First-principles data

When MgIrGa in I4mm is calculated with BLYP (remark: without LO-TO splitting), the ω_max(Γ) is 299 cm^-1.
We ran PBEsol on CoTiNi2N in P4/mmm (remark: doubtful) and found that its net magnetization is 0.12 Bohr magnetons per atom.
When LaSc3O6 in R3 is calculated with HSE06, the calculated band-gap energy is 6.06 eV.
We ran BEEF-vdW on Al4CN2O in I-42m and found that its mean atomic volume is 11.1 Å³/atom.
When AgGa2SbTe2 in I-4m2 is calculated with r2SCAN, the density is 5.722 g/cm³, the nearest-neighbor distance averaged over all atoms is 2.678 angstrom, the lattice parameter a is 4.345 angstrom, the unit-cell parameter c is 19.19 angstrom and the mean distance between the antimony site and the 4 closest atoms is 2.649 angstrom.
When PtTiTe3S in P3m1 (on the lattice of PtPdTe3S) is calculated with rVV10, the calculated band-gap energy is 0.00 eV.
We ran r2SCAN on In2PBi in R3m and found that its density is 6.144 g/cm³, its nearest-neighbor distance averaged over all atoms is 2.680 angstrom, its lattice parameter a is 4.462 angstrom, its unit-cell parameter c is 44.17 angstrom and its mean distance between the bismuth site and the 4 closest atoms is 2.853 angstrom.
We ran MN15-L on ScTlSe2 in P63/mmc and found that its average electron effective mass is 0.42 m_0.